First-principles data

[CCSD(T)//ωB97X-D3(BJ)] the gas-phase dissociative ionization e⁻ + IrO2Br2 → IrOBr2 + O⁺ + 2 e⁻ (remark: not checked against measurements; some of this molecule's thresholds have a large triples correction): thermochemical threshold at 0 K = 16.79 eV
[r2SCAN meta-GGA] interstitial H near the interface of monoclinic HfO2(001) on amorphous SiO2, 6.3 Å into the amorphous SiO2 from interface 1, bonded to 1 O at charge +1, bonded to 1 Si at charge -1, Fermi level at the VBM of monoclinic HfO2, against H2 molecules (remark: one site in one model; not checked against measurements): defect formation energy E_f for q = +1 = -1.43 eV, defect formation energy E_f for q = 0 = 2.27 eV